Computed values

GGA-PBEsol predicts that the (110) surface of TiIr2In (P4/mmm) (4.2 Å film) has a work function of 4.6 eV.
r2SCAN meta-GGA gives AlNiHf(10-10) surface (P-62m, hexagonal) (d_slab = 5.9 Å) a work function of 4.0 eV.
DFT-LDA gives a 2D form of NiFeTe (P-3m1, trigonal) (2-layer stack) a work function of 4.1 eV.
GGA-PBEsol gives the (101) surface of Y5Sn3 (I4/mcm) (5.4 Å film) a work function of 3.3 eV.